First-principles data

r²SCAN gives zinc telluride (ZnTe) in F$\bar{4}$3m, No. 216 ([110] tensile deformation with full transverse and shear relaxation) a min. phonon freq. (20% tensile strain, small-supercell q-points, excl. Γ acoustic modes, imaginary if < 0) of 0.31 THz.
r²SCAN predicts that titanium disilicide (TiSi$_2$) in Fddd, No. 70 (C54 structure, b < a < c, uniaxial strain perpendicular to (010), in-plane lattice parameters fixed) (remark: past the first instability in r2SCAN) has a min. phonon freq. (18% tensile strain, small-supercell q-points, excl. Γ acoustic modes, imaginary if < 0) of -2.17 THz.